Q: What does r²SCAN give for tetragonal V$_3$WRu$_2$ [P4/mmm, tetragonal]?
A: The main component V$_{zz}$ of the EFG tensor at W is 15.9 ×10²¹ V/m², the EFG asymmetry parameter η at the W site is 0.00, the main component V$_{zz}$ of the EFG tensor at Ru is -2.60 ×10²¹ V/m², the EFG asymmetry parameter η at the Ru site is 0.00, the Ru quadrupolar coupling constant C$_Q$ (absolute value) is 29.0 MHz and the highest pure quadrupole resonance frequency of ruthenium is 8.69 MHz.

Task: estimate the r²SCAN result for monoclinic CrNi$_8$Ir$_2$ [C2/m, monoclinic].
Answer: magnetic moment on the chromium atom -2.67 μB and magnetic moment on the iridium atom 0.48 μB

Task: estimate the HSE result for monoclinic Na$_2$TiO$_2$F [C2/m, monoclinic].
Answer: magnitude of the largest Ti magnetic moment within atomic spheres 0.69 μB

Q: What does r²SCAN give for monoclinic NbV$_3$W [C2/m, monoclinic]?
A: The formation energy is 0.00 eV atom⁻¹.

Task: estimate the r²SCAN result for tetragonal Zr$_2$Ta$_2$Rh [I4/mmm, tetragonal].
Answer: imaginary part of the dielectric constant due to interband transitions at 0.5 eV 83, imaginary part of the dielectric constant due to interband transitions at 0.75 eV 74, imaginary part of the dielectric constant due to interband transitions at 1 eV 55, imaginary part of the dielectric constant due to interband transitions at 1.25 eV 38, imaginary part of the dielectric constant due to interband transitions at 1.5 eV 30 and imaginary part of the dielectric constant due to interband transitions at 2 eV 22

Q: What does r²SCAN give for ThIr2 [Fd-3m]?
A: The number of 6d electrons per thorium atom in filled states is 2.8, the occupied Th 6d band center relative to the Fermi level is -3.33 eV, the number of 5f electrons per thorium atom in filled states is 0.7, the occupied Th 5f band center relative to the Fermi level is -2.18 eV, the number of 5d electrons per iridium atom in filled states is 7.9 and the occupied Ir 5d band center relative to the Fermi level is -3.10 eV.

Task: estimate the r²SCAN result for tetragonal Hf$_4$NbGa$_3$ [I4/mcm, tetragonal].
Answer: magnetic moment on the hafnium atom 0.22 μB and magnetic moment on the niobium atom -0.11 μB

Task: estimate the r²SCAN result for orthorhombic V$_4$AlSn [Cmmm, orthorhombic].
Answer: modulus of the V atomic spin moment with SO coupling 1.35 μB

Task: estimate the r²SCAN result for tetragonal Cu$_2$FeGeS$_4$ [I-42m, tetragonal].
Answer: average electron effective mass 3.80 m0

Q: What does r²SCAN give for orthorhombic Mo$_3$P$_2$ [Pnma, orthorhombic]?
A: The real dielectric function ε$_1$(633 nm) is 7.4 and the dielectric loss factor ε″ at 633 nm wavelength is 24.

Task: estimate the r2SCAN+rVV10 result for triclinic C$_{10}$H$_8$BiCl$_3$N$_2$ [P-1, triclinic].
Answer: energy separation ΔE to the next valence band 0.05 eV

Q: What does r²SCAN give for CaAlPO [Pmc21]?
A: The main component V$_{zz}$ of the EFG tensor at Ca is -2.95 ×10²¹ V/m², the EFG asymmetry parameter η at the Ca site is 0.26, the Ca quadrupolar coupling constant C$_Q$ (absolute value) is 2.92 MHz, the highest pure quadrupole resonance frequency of calcium is 0.621 MHz, the main component V$_{zz}$ of the EFG tensor at Al is 1.73 ×10²¹ V/m² and the EFG asymmetry parameter η at the Al site is 0.13.

Q: What does r²SCAN give for tetragonal Nb$_2$CuZn [P4/mmm, tetragonal]?
A: The bulk resistivity times mean free path along the axis where the product is largest is 13.5 ×10⁻¹⁶ Ω m².

Q: What does r²SCAN give for orthorhombic Zn$_2$Ga$_3$Sn [Cmcm, orthorhombic]?
A: The reflectance at 450 nm is 87 %, the reflectance at 550 nm is 87 %, the reflectance at 633 nm is 88 % and the reflectance at 650 nm is 88 %.

Task: estimate the r2SCAN+U result for CuCr4O12 [C2].
Answer: copper 3d density of states at the Fermi energy per eV per copper atom 0.027, chromium 3d density of states at the Fermi energy per eV per chromium atom 0.071 and oxygen 2p density of states at the Fermi energy per eV per oxygen atom 0.025

Q: What does r²SCAN give for cubic Ca$_2$AgSn [Fm-3m, cubic]?
A: The number of 4d electrons per silver atom in filled states is 9.9, the occupied Ag 4d band center relative to the Fermi level is -4.71 eV, the number of 5s electrons per tin atom in filled states is 1.7, the occupied Sn 5s band center relative to the Fermi level is -7.09 eV, the number of 5p electrons per tin atom in filled states is 4.2 and the occupied Sn 5p band center relative to the Fermi level is -1.55 eV.

Q: What does r²SCAN give for tetragonal BaAu$_4$Al$_8$Si [P4mm, tetragonal]?
A: The lightness (L*) is 68, the color coordinate a* is 5, the colour coordinate b* is -12 and the CIELAB chroma C* is 13.

Task: estimate the r²SCAN result for tetragonal La$_4$ZnIn$_3$ [P4/mmm, tetragonal].
Answer: single-crystal elastic constant C11 67.8 GPa, single-crystal elastic constant C12 37.1 GPa, single-crystal elastic constant C13 43.5 GPa, single-crystal elastic constant C33 65.5 GPa, single-crystal elastic constant C44 38.1 GPa and single-crystal elastic constant C66 36.7 GPa

Q: What does r²SCAN give for hexagonal LaZrAu$_2$Ga$_2$ [P-6m2, hexagonal]?
A: The average La Bader charge is 1.60 e, the average Zr Bader charge is 1.59 e, the average Au Bader charge is -1.38 e and the average Ga Bader charge is -0.21 e.

Q: What does r2SCAN+rVV10 give for tetragonal Ba$_4$Se$_3$Br [I4/mmm, tetragonal]?
A: The real dielectric function ε$_1$(633 nm) is 2.5 and the dielectric loss factor ε″ at 633 nm wavelength is 0.13.

Task: estimate the r²SCAN result for hexagonal Ta$_2$Ni$_3$Ge [P6$_3$/mmc, hexagonal].
Answer: Curie transition temperature 480 K, mean-field transition temperature T$_{MF}$ 611 K, Weiss temperature 607 K and magnon energy bandwidth 753 meV

Task: estimate the r2SCAN+rVV10 result for triclinic Mg$_2$In$_2$Bi$_3$ [P-1, triclinic].
Answer: single-crystal elastic constant C24 -9.7 GPa, single-crystal elastic constant C25 4.6 GPa, single-crystal elastic constant C26 8.3 GPa, single-crystal elastic constant C34 -8.7 GPa, single-crystal elastic constant C35 4.6 GPa and single-crystal elastic constant C36 4.3 GPa

Q: What does r²SCAN give for tetragonal Ta$_2$Rh$_2$GaSb [I-42d, tetragonal]?
A: The energy separation ΔE to the next valence band is 0.00 eV.

Q: What does r²SCAN give for orthorhombic Rh$_2$GeAs [Pmn2$_1$, orthorhombic]?
A: The average Rh Bader charge is -0.27 e, the average Ge Bader charge is 0.45 e and the average As Bader charge is 0.08 e.

Task: estimate the r2SCAN+U+rVV10 result for tetragonal NiOBr [P4/nmm, tetragonal].
Answer: imaginary part of the dielectric constant due to interband transitions at 3 eV 0.28 and imaginary part of the dielectric constant due to interband transitions at 5 eV 0.92

Q: What does r²SCAN give for La2CrO6 [C2/c]?
A: The bulk modulus is 109 GPa.

Task: estimate the r²SCAN result for orthorhombic NiMnS$_4$ [Imma, orthorhombic].
Answer: plasma energy 0.62 eV, rms band velocity at the Fermi level 1.76 ×10⁵ m/s, interconnect figure of merit ρλ 239 ×10⁻¹⁶ Ω m², lowest plasma frequency ω$_p$ 0.58 eV, Drude plasma energy (maximum over directions) 0.64 eV and ρλ product along the best axis 216 ×10⁻¹⁶ Ω m²

Q: What does r²SCAN give for RhZn4 [I4/m]?
A: The atomic volume is 13.6 Å³ per atom.

Q: What does r²SCAN give for tetragonal Sc$_4$MgPd$_3$ [P4/mmm, tetragonal]?
A: The plasma energy is 4.45 eV, the rms band velocity at the Fermi level is 4.61 ×10⁵ m/s, the interconnect figure of merit ρλ is 12.4 ×10⁻¹⁶ Ω m², the lowest plasma frequency ω$_p$ is 4.28 eV, the Drude plasma energy (maximum over directions) is 4.54 eV and the ρλ product along the best axis is 11.9 ×10⁻¹⁶ Ω m².

Q: What does r²SCAN give for monoclinic Ta$_4$CTe$_5$ [C2/m, monoclinic]?
A: The DOS at E$_F$ with SOC is 0.33 per eV per atom.

Task: estimate the r2SCAN+rVV10 result for AgSCl5 [Imma].
Answer: average Ag Bader charge 0.67 e, average S Bader charge 0.81 e and average Cl Bader charge -0.30 e

Q: What does r²SCAN give for cubic NbFe$_4$Pd [F-43m, cubic]?
A: The net magnetization is 1.51 μB per atom.